Calculations on Ge5SSeTe3 (Cm) with r2SCAN (remark: without LO-TO splitting) yield a top zone-centre optical mode of 254 cm^-1.

With BEEF-vdW, we obtain for MgC2 (P42/mnm) (remark: without LO-TO splitting) a top zone-centre optical mode of 1929 cm^-1.

With PBEsol, we obtain for CsRb2InI6 (R3) (at the lattice parameters of CsRb2YI6) (remark: without LO-TO splitting) a top zone-centre optical mode of 129 cm^-1.

Calculations on BeCdZnS3 (Cm) with PBEsol (remark: without LO-TO splitting) yield a top zone-centre optical mode of 541 cm^-1.

Calculations on Ti3O (R-3c) (on the lattice of Zr3O) with HSE06 (remark: without LO-TO splitting) yield a top zone-centre optical mode of 294 cm^-1.

Calculations on WH (P63/mmc) (-4.5% biaxial strain in the (0001) plane, other dimensions held) with LDA (remark: without LO-TO splitting) yield a top zone-centre optical mode of 1241 cm^-1.

With PET-MAD-S 1.6+D3(BJ) (machine-learned potential), we obtain for Cd2ZnO3 (Cc) (at a pressure of 10 GPa) (remark: without LO-TO splitting) a top zone-centre optical mode of 522 cm^-1.

With r2SCAN+D3(BJ), we obtain for GeBr4 (I-42m) (remark: without LO-TO splitting) a top zone-centre optical mode of 316 cm^-1.